At the HSE06 level, ZrVPb in No. 139 (at the lattice parameters of ZrVSb) (remark: without LO-TO splitting) shows a maximum zone-center phonon frequency (no LO-TO splitting) of 293 cm-1.
At the LDA level, YTaC2 in No. 166 shows a cell volume per atom of 12.6 Å3/atom.
At the AM05 level, YZrCu2 in No. 225 (remark: doubtful) shows a net magnetization of 0.00 μ_B/atom.
According to GFN1-xTB (tight binding), Ga4Al2As5Sb in No. 156 has a cell volume per atom of 23.9 Å3/atom.
According to SCAN+rVV10, CdBe3SeTe3 in No. 160 (at 2 GPa) has a cell volume per atom of 23.0 Å3/atom.
At the rVV10 level, MoVTe4 in No. 187 (-1.5% strain applied along the [1-100] axis) shows a cell volume per atom of 26.5 Å3/atom.
At the MS1 level, ZrTa2Mo6 in No. 162 shows a ΔHf of -0.05 eV per atom.
At the AM05 level, B2 ScRu in Pm-3m shows a density of states within about 0.4 eV of the Fermi energy of 0.923 states/eV per atom.
According to r2SCAN, barium hexafluoroplumbate in No. 166 has an ε(0) of 9.7.
At the HSE06 level, ScGa2AlN4 in No. 111 ((100) biaxial strain, ε∥ = -2.4%, ε⊥ = 0) shows a calculated min. direct gap of 4.477 eV.
According to rVV10, WTiMo2Te8 in No. 25 has a lowest ω_opt(Γ) (< 0 if imaginary) of 22.10 cm-1.
According to HSE06, La2CdSi2 in No. 71 (remark: doubtful: it includes the strain energy of another functional's geometry) has a ΔHf of -0.63 eV per atom.
According to optB88-vdW, HfZrTiTe6 in No. 146 has a ΔHf of -0.86 eV per atom.
At the LDA level, WRu2Ga in No. 225 shows a density of states within about 0.2 eV of the Fermi energy of 1.243 states/eV per atom and a Fermi-surface average of vF of 2.306 10⁵ m/s.
At the HSEsol level, Lu3FeSb in No. 221 shows a cell volume per atom of 24.1 Å3/atom.
At the r2SCAN level, MgPd5 in Cmmm (-1.2% biaxial strain in the (001) plane) shows a longest Pd–neighbour distance in the first coordination sphere of 2.808 angstrom and a lattice strain Δd/d0 of the (001) planes of 1.639 %.